reaction CH₃* + O* → CH₂* + OH* on the Co(0001) surface by rev-vdW-DF2 (remark: this method missed its lab check) → energy barrier measured from the isolated adsorbed reactants 1.27 eV
SiFI3 adsorbed on Si-terminated NbSi2(10-12) by r²SCAN+rVV10//rev-vdW-DF2 (remark: the same calculation in rev-vdW-DF2 missed its lab check) → binding energy to the surface (negative if bound) -0.73 eV, ΔE_f [HF(g)/SiH₄(g)/HI(g)/H₂(g) reference] -4.06 eV
bare α-Al2O3(0001), C atom (bonded to 3 H and C, and to Al of the surface) of intact adsorbed GaEt3, coverage 0.73 per nm² by HSE06 ΔSCF on r²SCAN+rVV10 geometries (remark: not checked against measurements; at best metastable, as a reacted form is lower) → shift in carbon 1s binding energy from that of carbon bonded to 3 H and one C in gaseous triethylgallium (TEG) 0.46 eV
gas-phase reaction WHBr3 → WBr2 + HBr by CCSD(T)//PBE0-D3(BJ) (remark: not checked against measurements; a ground state's spin is unsure) → molar enthalpy of reaction, Δ_rH_m, at 298 K 274.0 kJ mol⁻¹
Si(GeH₃)₂F-H + CH3CO3H reaction in water (Si-H bond oxidation, SiGe cluster model), 3 further explicit waters, etchant at 1 mol/L, multistep oxidation by ωB97M-V/C-PCM//B3LYP-D4 (remark: this method missed its lab check; the change with temperature is unreliable) → log10 k (Eyring, per bond, k in s⁻¹, 80 °C, 1 M etchant) -3.0
gaseous In(O)Me, name: methyloxoindium by B2GP-PLYP-D3(BJ)//ωB97X-D3(BJ) (remark: not checked against measurements) → vertical IP 8.96 eV, adiabatic IP 8.68 eV, adiabatic electron affinity 0.56 eV
cation–anion co-doped tetragonal HfO₂ (P42/nmc) with Sc on 6.25% of cation sites and F on 3.12% of anion sites, stress-free, one quasi-random Hf30Sc2O62F2 cell by r²SCAN+rVV10 → mean BEC of Sc 3.92 e, mean BEC of Hf 5.23 e, mean BEC of O -2.61 e, mean BEC of F -1.57 e
SiH₂Cl₂ adsorbed on the W (110) facet by rev-vdW-DF2 (remark: this method missed its lab check; some starts fell apart, so it may be short-lived) → binding energy to the surface (negative if bound) -2.74 eV, formation energy E_f with respect to gaseous HCl, SiH₄ and H₂ -4.33 eV
8-formula-unit perovskite CaTiO₃ cell containing 2 Nb in place of Ti and 1 vacant Ca site, lowest arrangement found, stress-free, space group P1 by r²SCAN+rVV10 (remark: not checked against measurements) → average Ca bond length 2.463 Å, minimum bond length around Ca 2.295 Å, Ca effective coordination number 7.7, maximum Ca displacement from the ideal position 0.36 Å, average Nb bond length 1.969 Å, minimum bond length around Nb 1.870 Å
amorphous In-Ga-Zn oxide (In:Ga:Zn = 3:1:1), In atom (bonded to 6 O at 2.12 to 2.45 Å), defect-free, quenched sample 2 by r²SCAN with semicore states (remark: such values missed their lab check, which had only other elements; a learned potential made the glass; the sign means little, as η is near 1) → nuclear quadrupole interaction constant C_Q(¹¹⁵In) -199 MHz
wurtzite beryllium oxide (P6₃mc, #186), interstitial B by r²SCAN with HSE06 band edges (remark: a lower state may be missing; the host's gap may be too narrow) → (1+/0) defect level above the top of the valence band 5.47 eV, (1+/0) defect level below the bottom of the conduction band 4.09 eV, (0/1-) defect level above the top of the valence band 6.85 eV, (0/1-) defect level below the bottom of the conduction band 2.71 eV
slab model of the tetragonal ZrO₂ (110) surface (P42/nmc, free-standing, 6 cation layers), indexed on a 3.6 × 3.6 × 5.2 Å cell, with 1 HCl taken up on each face per 26 Å² cell by r²SCAN+rVV10 (remark: not checked against measurements; the film left that phase as it relaxed, and what it became depends on the search) → CN_eff (cation layer 1 from the surface, two-face average) 5.9, CN_eff (cation layer 2 from the surface, two-face average) 6.5, CN_eff (cation layer 3 from the surface, two-face average) 6.6
Ti(CH₃)_ad → Ti(CH₂)_ad + H_ad on Al-terminated γ-TiAl (110) by harmonic transition-state theory on RPBE//rev-vdW-DF2 (remark: the barrier may be too low, as DFT didn't follow the whole path) → log10(k_rev/s⁻¹) at 300 °C, per site at unit coverages 5.8
the gas-phase dissociative ionization e⁻ + SiH3(NSi2H6) → SiH3 + NSi2H6⁺ (rearranged) + 2 e⁻ by ωB97M-V//ωB97X-D3(BJ) (remark: not checked against measurements) → 0 K thermochemical threshold energy 10.41 eV
Ru₂B₃ (P6₃/mmc, #194) by PBEsol + Boltzmann transport (remark: the same calculation in r2SCAN missed its lab check) → electrical resistivity due to phonon scattering at 673 K, current along a 12.0 μΩ·cm, electrical resistivity due to phonon scattering at 673 K, current along c 23.7 μΩ·cm, phonon-limited electrical resistivity at 673 K, averaged over directions 14.4 μΩ·cm
zinc-blende SiGe (F-43m), vacancy of Ge next to interstitial F, an ordered alloy, charge -1, spin 1, about Cs symmetry, nucleus: F with 1 Si at 1.63 Å, part of the defect, 2.84 Å from the atom with the most spin by PBEsol on HSE06 geometries → spin-up minus spin-down electron count in the atom's Voronoi cell 0.038 electrons
low-density amorphous structure of InGaZnO₄ at 4.75 grams per cubic centimetre, O atom (bonded to 1 In and 3 Zn; 3.03 Å from the defect) at an O vacancy holding one H (charge -1; as H on metal; the missing O was bonded to 3 In; nearest metals In at 1.6 Å, In at 1.9 Å, In at 2.1 Å, Zn at 3.0 Å and Zn at 3.3 Å) by r²SCAN (remark: such values missed their lab check; a learned potential made the glass; it may ionize in a larger cell; metals trap two of the electrons, and in HSE06 such forms are almost never as stable as charge +1; the sign means little, as η is near 1) → ¹⁷O C_Q 1.17 MHz, electric field gradient asymmetry parameter 0.99
neutral O atom interacting with a neutral K atom in vacuum, lowest electronic state found, head-on collision, by centre-of-mass energy by scalar-relativistic ωB97M-V (remark: not checked against measurements) → distance of closest approach at 1 eV 1.507 Å, distance of closest approach at 3 eV 1.401 Å, distance of closest approach at 10 eV 1.183 Å, distance of closest approach at 30 eV 0.965 Å, distance of closest approach at 100 eV 0.749 Å, distance of closest approach at 300 eV 0.559 Å
reaction Ta(N(CH3)2)(NH)* → Ta(N(CH3)2)N* + H* on N-terminated ε-TaN(10-11) by rev-vdW-DF2 (remark: this method puts whole depositions too far uphill) → energy of reaction with all species adsorbed separately -0.80 eV
electron-induced heterolytic cleavage TaCl₄Br → TaCl₃Br⁺ + Cl⁻ in the gas phase by PBE0-D3(BJ)//ωB97X-D3(BJ) (remark: not checked against measurements) → 0 K thermochemical threshold energy 7.16 eV
the reaction cyclo[CH2CH2CH2CHCH]* → cyclo[CH2CH2CHCHCH]* + H* on Cu(111) by harmonic transition-state theory on rev-vdW-DF2 (remark: this method missed its lab check on barriers) → decadic logarithm of the forward rate coefficient in s⁻¹ at 200 °C 2.2, decadic logarithm of the forward rate coefficient in s⁻¹ at 300 °C 4.1, decadic logarithm of the forward rate coefficient in s⁻¹ at 400 °C 5.4, log10(k_rev/s⁻¹) at 300 °C, per site at unit coverages 9.0, reactive sticking coefficient at 300 °C (log10) -7.6
Ge atom occupying an Ta site in amorphous Ta₄N₅, mean over sites by r²SCAN (remark: a learned potential made the glass) → Bader partial charge of germanium 1.04 e, volume enclosed by the zero-flux surfaces around Ge 13.3 Å^3, magnetic moment of Ge 0.0 μ_B, nearest-neighbor distance of Ge 1.88 Å
HN(CH₃)₂(a) → CH₃NHCH₂(a) + H(a) on the Ru(0001) facet by optB88-vdW//rev-vdW-DF2 (remark: not checked against measurements) → energy of reaction with all species adsorbed separately -0.18 eV
gas-phase dissociative ionization e⁻ + TiCl(OMe)2 → TiCl(OMe) + OCH3⁺ (rearranged) + 2 e⁻ by PBE0-D3(BJ)//ωB97X-D3(BJ) (remark: not checked against measurements) → 0 K thermochemical threshold energy 11.79 eV